Computed values

BaRuNi₃O₈ (R-3m) | r2SCAN | lattice constant a 5.795 Å | lattice constant c 18.83 Å | density 4.934 g/cm³ | mean distance to the nearest neighbour 1.974 Å
XeF₄ (I4/m), at 4 GPa | HSE06+D3 | lattice constant a 5.314 Å | lattice constant c 4.959 Å | density 4.916 g/cm³ | mean distance to the nearest neighbour 1.945 Å | shortest distance from F to its first shell of neighbours 1.945 Å | longest distance from F to its first shell of neighbours 1.945 Å [experiment: XeF4 (monoclinic, P21/c) at ambient pressure: density = 4.04 g/cm³ (single crystal, from unit cell)]
CaPdCuGa₂ (I-4m2), at 5 GPa | r2SCAN (remark: doubtful) | lattice constant a 4.085 Å | lattice constant c 10.37 Å | shortest distance from Pd to its first shell of neighbours 2.447 Å | longest distance from Pd to its first shell of neighbours 2.447 Å | change in volume -6.221 %
Zr6MoWN12 (Cm), +1% uniaxial strain along [010] | r2SCAN | lattice constant a 10.90 Å | lattice constant b 8.675 Å | lattice constant c 5.311 Å | density 6.584 g/cm³ | mean distance to the nearest neighbour 1.985 Å | shortest distance from Mo to its first shell of neighbours 1.832 Å
TaNbZn4Tl2 (P4/mmm), +0.5% biaxial strain in the (110) plane | r2SCAN | lattice constant a 4.125 Å | lattice constant c 16.17 Å | density 11.40 g/cm³ | mean distance to the nearest neighbour 2.883 Å | shortest distance from Ta to its first shell of neighbours 2.879 Å | longest distance from Ta to its first shell of neighbours 2.929 Å
InGa₂Sc₃N₆ (Amm2) | r2SCAN | lattice constant a 4.567 Å | lattice constant b 3.593 Å | lattice constant c 18.84 Å | density 5.083 g/cm³ | mean distance to the nearest neighbour 2.052 Å | shortest distance from N to its first shell of neighbours 1.976 Å
Pt₃Ni₄Ge₄ (P3m1) | r2SCAN | lattice constant a 3.956 Å | lattice constant c 11.50 Å | density 11.83 g/cm³ | mean distance to the nearest neighbour 2.405 Å | shortest distance from Pt to its first shell of neighbours 2.419 Å | longest distance from Pt to its first shell of neighbours 2.907 Å
LiAgCrO₄ (I-4), +2.4% uniaxial strain along [001] | HSE06 | lattice constant a 5.031 Å | lattice constant c 8.312 Å | density 3.644 g/cm³ | mean distance to the nearest neighbour 1.786 Å | shortest distance from O to its first shell of neighbours 1.636 Å | longest distance from O to its first shell of neighbours 1.636 Å
RbLiTiF6 (P312) | PBEsol | lattice constant a 5.245 Å | lattice constant c 5.980 Å | density 2.963 g/cm³ | mean distance to the nearest neighbour 1.996 Å
Mg4ZnGa (P4/mmm) | r2SCAN | lattice constant a 3.252 Å | lattice constant c 11.04 Å | density 3.305 g/cm³ | mean distance to the nearest neighbour 2.843 Å | shortest distance from Zn to its first shell of neighbours 2.826 Å | longest distance from Zn to its first shell of neighbours 2.826 Å
Ti3Al (P63/mmc) | r2SCAN | lattice constant a 5.746 Å | lattice constant c 4.631 Å | density 4.278 g/cm³ | mean distance to the nearest neighbour 2.809 Å | shortest distance from Ti to its first shell of neighbours 2.804 Å | longest distance from Ti to its first shell of neighbours 2.943 Å [experiment: a = 5.729, c = 4.574 Å (D019), density = 4.3 g/cm³ (α2, DO19)]
NbCo₂Si (Fm-3m) | r2SCAN | lattice constant a 5.854 Å | density 7.907 g/cm³ | mean distance to the nearest neighbour 2.535 Å